Calculated properties

PBE+U run on Cr2O2BrCl, 2D slab (remark: doubtful: it includes the strain energy of another functional's geometry) finished: mixing energy relative to isostructural CrOBr and CrOCl sheets = -2.113 meV per atom